Computed values

With HSE06 hybrid DFT, we obtain for RbSr2Tl (space group Fm-3m) a computed E$_g$^dir of 0.14 eV.
With HSE06 hybrid DFT, we obtain for CsGaBr3 (space group Fm-3m) a computed E$_g$^dir of 1.98 eV.
Calculations on AgCdSe$_2$Tl (space group Pnma, orthorhombic) with HSE06 hybrid DFT yield a computed E$_g$^dir of 1.55 eV.
With HSE06 hybrid DFT, we obtain for KNbS$_3$ (space group Cmcm, orthorhombic) a computed E$_g$^dir of 1.23 eV.
With HSEsol, we obtain for K2LiAlP2 (space group P-4m2) a computed E$_g$^dir of 1.81 eV, a calculated density of 2.22 g/cm3 and a formation energy with respect to competing phases of 61 meV atom⁻¹.
With r2SCAN+U, we obtain for Cr$_2$Fe$_4$O$_9$ (space group Cc, monoclinic) a computed E$_g$^dir of 2.13 eV.
Calculations on Ba$_3$CdN$_2$O (space group P4/mmm, tetragonal) with r2SCANh yield a computed E$_g$^dir of 1.13 eV, a calculated density of 5.84 g/cm3 and a formation energy with respect to competing phases of 114 meV atom⁻¹.
Calculations on CaF$_6$Ge (space group Pna2$_1$, orthorhombic) with HSE06 hybrid DFT yield a computed E$_g$^dir of 8.75 eV and a calculated density of 3.25 g/cm3.